First-principles data

r2SCAN run on PdNi2AuIn2 [Cmmm, No. 65] finished: reflectance at 589 nm = 55.66 %, refractive index at 589 nm = 2.180, extinction coefficient at 589 nm = 3.091, refractive index at 193 nm = 1.196, extinction coefficient at 193 nm = 1.716
SevenNet-0 (machine-learned potential) run on CaCoPtSi2 [I-4m2, No. 119] finished: elastic constant C44 = 41.19 GPa, Poisson's ratio (Hill average) = 0.356, longitudinal speed of sound in a polycrystal = 4.878 km/s, transverse speed of sound in a polycrystal = 2.308 km/s, elastic Debye temperature = 305.4 K
HSE06 run on ordered Sc0.8In0.2N [I4/m, No. 87] finished: calculated smallest direct gap = 2.527 eV
rev-vdW-DF2 run on PdPtFe6 [P-6m2] (remark: doubtful: it includes the strain energy of another functional's geometry) finished: energy of formation = 0.08 eV per atom
PBEsol+DMFT run on Ni2Pd2In5Bi [P3m1, No. 156] finished: largest lasting moment of a d shell in the paramagnet = 0.053 μB, largest instantaneous moment of a d shell = 0.952 μB, mass enhancement of the quasiparticles = 1.115
HSE06 run on HgZn6Te7 [R3m, No. 160] finished: calculated band gap = 1.37 eV
PBEsol run on Hf2TiVO8 [Pmm2, No. 25], +1.6% axial strain in the [010] direction finished: volume = 12.4 Å³ per atom
HSE06 run on ThZrTiO6 [Cm, No. 8], +1.6% axial strain in the [100] direction finished: calculated smallest direct gap = 5.131 eV, hole mass (harmonic mean over directions) = 1.436 m_e, energy relative to the unstrained cell = 1.866 meV/atom, uniaxial stress, positive in tension = 2.746 GPa
HSE06 run on ordered K0.5Na0.5TlCl4 [I-4, No. 82], -2% axial strain in the [100] direction finished: calculated band gap = 3.47 eV
HSE06 run on Fe2In3 [P-3m1, No. 164] finished: net moment = 0.97 μB per atom
r2SCAN run on Rb2MgMnF6 [P4/mmm, No. 123], (001) biaxial strain, ε = +1.5% (remark: not the ground state) finished: largest spin moment on one atom = 4.620 μB, energy relative to the unstrained cell = 2.304 meV/atom, mean in-plane stress, positive in tension = 2.039 GPa
PBEsol run on Mn5In2Al [I4/mmm] finished: net moment = 1.24 μB per atom
LDA run on WIrCoCu [F-43m, No. 216], P = 6 GPa finished: net moment = 0.22 μB per atom
r2SCAN run on V5S4 [I4/m], +1.2% biaxial strain in the (100) plane finished: density of states within about 0.2 eV of the Fermi level = 0.622 states/eV per atom, energy relative to the unstrained cell = 2.888 meV/atom, mean in-plane stress, positive in tension = 2.658 GPa
PET-OMAD-S (machine-learned potential) run on ordered Mg0.25Cd0.25Zn0.25Hg0.25Te [Pmm2, No. 25] (remark: without LO-TO splitting) finished: top optical phonon = 269 cm⁻¹
PBEsol+DMFT run on VSn3S7Te [P3m1] finished: calculated band gap = 0.00 eV